GaB2P3 in P3m1, at 16 GPa; SevenNet-0 (machine-learned potential); average volume per atom: 13 Å^3/atom
HfTaNbC3 (hafnium tantalum niobium carbide) in Imm2; r²SCAN; lowest optical phonon frequency at Γ (imaginary shown as negative): 131.9 cm⁻¹